Simulation summary

Task: estimate the DFT-r2SCAN result for TlV2O6 (space group C2/m).
Answer: electrons per atom (filled shells, O 2p) 4.7 and band centre from the Fermi level (filled shells, O 2p) -4.07 eV

Task: estimate the DFT-r2SCAN result for Sc₂Ti₂Sb₂N (space group #139).
Answer: electrons per atom (filled shells, Sc 3d) 2.0, band centre from the Fermi level (filled shells, Sc 3d) -2.31 eV, electrons per atom (filled shells, Ti 3d) 2.8, band centre from the Fermi level (filled shells, Ti 3d) -2.30 eV, electrons per atom (filled shells, Sb 5s) 1.5 and band centre from the Fermi level (filled shells, Sb 5s) -10.42 eV

Q: What does DFT-r2SCAN give for SrSbO₂Cl (space group #63)?
A: The electrons per atom (filled shells, Cl 3p) is 5.7 and the band centre from the valence band top (filled shells, Cl 3p) is -2.76 eV.

Q: What does r2SCAN+rVV10 give for SbTeSe3 (space group P21/m)?
A: The electrons per atom (filled shells, Sb 5s) is 1.9, the band centre from the Fermi level (filled shells, Sb 5s) is -8.91 eV, the electrons per atom (filled shells, Sb 5p) is 2.5, the electrons per atom (filled shells, Te 5s) is 1.9, the band centre from the Fermi level (filled shells, Te 5s) is -12.00 eV and the electrons per atom (filled shells, Te 5p) is 3.5.

Q: What does r2SCAN+U give for Ba₂CrHfO₆ (space group #139)?
A: The electrons per atom (filled shells, Ba 5p) is 5.9, the band centre from the valence band top (filled shells, Ba 5p) is -10.48 eV, the electrons per atom (filled shells, Cr 3d) is 3.9, the band centre from the valence band top (filled shells, Cr 3d) is -2.96 eV, the electrons per atom (filled shells, Hf 5d) is 1.9 and the band centre from the valence band top (filled shells, Hf 5d) is -3.23 eV.

Task: estimate the DFT-r2SCAN result for CrMnRh₄Al₂ (space group #123).
Answer: electrons per atom (filled shells, Al 3p) 2.2 and band centre from the Fermi level (filled shells, Al 3p) -3.89 eV

Q: What does DFT-r2SCAN give for CuTa₄Te₄Se₄ (space group #216)?
A: The electrons per atom (filled shells, Te 5p) is 4.4, the band centre from the Fermi level (filled shells, Te 5p) is -2.62 eV, the electrons per atom (filled shells, Se 4p) is 4.3 and the band centre from the Fermi level (filled shells, Se 4p) is -3.50 eV.

Q: What does DFT-r2SCAN give for Ru₆Ga₅Al (space group #65)?
A: The electrons per atom (filled shells, Al 3p) is 1.9 and the band centre from the Fermi level (filled shells, Al 3p) is -3.94 eV.